Simulation summary

At the RPBE level, the Y₃Ni (010) surface (Pnma) (remark: on (010), nearest to Ni and Y) shows a barrier to splitting adsorbed H2O in RPBE of 0.23 eV, a transition-state energy for splitting H2O in RPBE of -0.49 eV and an energy of H2O's fragments side by side in RPBE of -2.51 eV. According to RPBE, the Heusler Ni₂TaAl (110) surface (remark: on (110), O next to Ta, H to Ni and Ta) has a barrier to splitting adsorbed H2O in RPBE of 0.38 eV, a transition-state energy for splitting H2O in RPBE of -0.36 eV and an energy of H2O's fragments side by side in RPBE of -2.14 eV. At the RPBE level, the B1 hafnium(III) nitride (100) surface (remark: on (100), O next to Hf, H to Hf and N) shows a barrier to splitting adsorbed H2O in RPBE of 0.41 eV and a transition-state energy for splitting H2O in RPBE of -0.034 eV. According to RPBE, the Ti₂P (112̄1) surface (P6̄2m) (remark: on the second side of (11−21), next to Ti) has a barrier to splitting adsorbed H2O in RPBE of 0.16 eV, a transition-state energy for splitting H2O in RPBE of -0.70 eV and an energy of H2O's fragments side by side in RPBE of -3.10 eV.